{"compound": "beta-gallium oxide", "system": "Ga vacancy paired with Mg replacing Ga (V_Ga–Mg_Ga), at the global minimum of its migration energy profile", "method": "HSE06", "remark": "the pair may not be bound; a rival form or path lies close; not checked against measurements", "Ω_rel for q = -4 with E_F at the valence-band maximum [Å3]": 8.3, "relaxation volume for q = -4, E_F at the CBM [Å3]": -21.3}